According to DFT (r2SCAN), BiAgTeO6 (P-31c) has an onset of interband transitions of 0.40 eV, a solar absorptivity of the opaque material of 83 %, a fraction of daylight transmitted by a 10-nm-thick film of 87 %, a hyperbolic window width of 0.00 eV and a mean imaginary part of the interband dielectric function from 800 to 2500 nm of 3.9.
According to DFT (r2SCAN), TbOF (R-3m) (remark: 4f levels left out) has a bandgap pressure coefficient αP of 11.1 meV/GPa, a calculated dE_g/d ln V of -1.67 eV, a calculated aV (lowest direct gap) of -1.67 eV and a bulk modulus of 151 GPa.
According to DFT (r2SCAN), MgIr6P4 (P-6m2) has a ΔHf of -0.48 eV/atom.
At the r²SCAN+rVV10 shifted to the HSE06 gap level, MnRbSb (P4/nmm) shows a refractive index perpendicular to the c axis at 589 nm of 3.73 and a refractive index n in the crystallographic c direction at λ = 589 nm of 3.14.
At the r²SCAN+rVV10 shifted to the HSE06 gap level, Au2Rb4BrCl (P2/m) shows a refractive index at 589 nm normal to the ab plane of 1.93, a refractive index n along [010] at λ = 589 nm of 1.99 and an index of refraction for a-polarized light (589 nm) of 1.99.
At the DFT (r2SCAN) level, AgH3F4 (R-3c) shows a ΔE_hull of 0.0 meV per atom, an atomization energy per atom of 3.23 eV/atom and a D_calc of 3.90 g/cm3.
According to r²SCAN+rVV10 shifted to the HSE06 gap, C14H15NO5 (P1) has an absorption threshold for vertical transitions at α = 1 μm⁻¹ of 3.67 eV, a calculated absorption edge offset above Eg of 0.00 eV, an absorption threshold for vertical transitions at α = 10 μm⁻¹ of 3.68 eV, a direct contribution to the absorption coefficient at 589 nm of 0.00 per μm and a theoretical maximum power conversion efficiency of a 0.5 μm thick solar cell from direct absorption of 0.6 %.
At the r²SCAN+rVV10 level, Al2PdCl8 (P2_1/c) shows a conduction-band density-of-states effective mass of 17 m_0, a conduction band effective density of states Nc at 300 K of 1.7e+21 cm^-3, an energy distance from the lowest conduction band to the next of 0.00 eV, an effective hole mass of 11 m_0, a mdh* of 11 m_0 and a valence band effective density of states Nv at 300 K of 9.8e+20 cm^-3.
At the DFT (r2SCAN) level, IrRuScSi (F-43m) shows a number of electrons in occupied 3d states per Sc atom of 2.0, an occupied Sc 3d band center relative to the Fermi level of -3.67 eV, a number of electrons in occupied 4d states per Ru atom of 7.5, an occupied Ru 4d band center relative to the Fermi level of -3.16 eV, a number of electrons in occupied 5d states per Ir atom of 8.0 and an occupied Ir 5d band center relative to the Fermi level of -4.09 eV.
According to r²SCAN+rVV10, C17H18N2OS (P-1) has a number of electrons in occupied 2p states per C atom of 2.8, a VBM-referenced center of mass of the occupied C 2p partial DOS of -4.68 eV, a number of electrons in occupied 1s states per H atom of 0.7, a VBM-referenced center of mass of the occupied H 1s partial DOS of -5.37 eV, a number of electrons in occupied 2p states per O atom of 4.6 and a VBM-referenced center of mass of the occupied O 2p partial DOS of -3.82 eV.
At the DFT (r2SCAN) level, RuNiSb4 (P2/m) shows a zz component of the Ni electric-field-gradient tensor in its principal axis system of 1.81 ×10²¹ V/m², a quadrupole asymmetry parameter for nickel of 0.55, an unsigned quadrupole coupling constant (QCC) of Ni of 7.10 MHz, a highest ν_NQR(Ni) of 3.72 MHz, a zz component of the Ru electric-field-gradient tensor in its principal axis system of 11.3 ×10²¹ V/m² and a quadrupole asymmetry parameter for ruthenium of 0.61.
At the r²SCAN+rVV10 level, LaScSb (I4/mmm) shows a N(EF) of 0.70 per eV per atom.
At the r²SCAN+rVV10 level, V2O5 (Cmcm) shows a CB effective mass mn* within the layers of 2.5 m_0, a conduction-band density-of-states effective mass of 4.8 m_0, a conduction band effective density of states Nc at 300 K of 2.6e+20 cm^-3, an energy distance from the lowest conduction band to the next of 0.00 eV, an effective hole mass of 5.2 m_0 and an intralayer hole effective mass of 3.7 m_0.
According to DFT (r2SCAN), Cr3CN (Cmcm) has a relative change in magnetic moment per unit volumetric strain, (dM/M)/(dV/V) of 2.16 and a bulk modulus of 180 GPa.
At the hybrid DFT (HSE06) level, ZrPaI4 (Cm) shows a calculated Eg (direct) of 0.92 eV.
According to r²SCAN+U, Mn4Mg3O7 (Immm) has a bandgap pressure coefficient αP of 20.9 meV/GPa, a calculated dE_g/d ln V of -3.37 eV, a calculated aV (lowest direct gap) of -3.15 eV, a relative change in magnetic moment per unit volumetric strain, (dM/M)/(dV/V) of 0.13 and a bulk modulus of 161 GPa.
At the hybrid DFT (HSE06) level, V2ZrSrO8 (C2/m) shows a calculated bandgap of 4.49 eV.
At the r²SCAN+rVV10 shifted to the HSE06 gap level, FeBa2Se3 (Pnma) shows a refractive index in the long-wavelength limit of 2.30, an electronic dielectric constant of 5.30, a 589 nm refractive index of 2.47, a Δn(λ → ∞) of 0.051, a Δn at 589 nm of 0.129 and an absorption threshold for vertical transitions at α = 1 μm⁻¹ of 2.46 eV.
According to DFT (r2SCAN), SrGaSn2 (C2/c) has a volume-normalised absorption cross-section of a small spherical particle in water over 400–700 nm of 12 μm²/μm³ and a volume-normalised absorption cross-section of a small spherical particle in water over 700–1350 nm of 4.3 μm²/μm³.
According to r²SCAN+rVV10, C16H14ClNO3S (P1) has a m* of holes at 3° from the a-axis of 9.0 m_0 and a hole band mass in a direction inclined at 18° to [001] of 24 m_0.
According to r²SCAN+rVV10, CuN4S4Cl2 (Pnma) has an average net Bader charge per Cu atom of 1.03 e, an average net Bader charge per N atom of -1.43 e, an average net Bader charge per S atom of 1.43 e and an average net Bader charge per Cl atom of -0.52 e.
According to DFT (r2SCAN), Ir4ScLa2Ge3 (P-4m2) has a maximum ρλ over the transport axes of 25.7 ×10⁻¹⁶ Ω m².
At the DFT (r2SCAN) level, Ni5Ga3Sn2 (Cmcm) shows a shear modulus of 69.4 GPa, a Young's modulus (Y) of 180 GPa, a Poisson ratio of 0.30, a D_calc of 8.72 g/cm3, a bulk modulus of 145 GPa and a universal anisotropy index A^U of 0.06.
According to r²SCAN shifted to the HSE06 gap, Yb2O2(SO4) (C2/c) has a refractive index at 589 nm normal to the bc plane of 1.79, a refractive index n in the crystallographic c direction at λ = 589 nm of 1.89 and a refractive index n along [010] at λ = 589 nm of 1.90.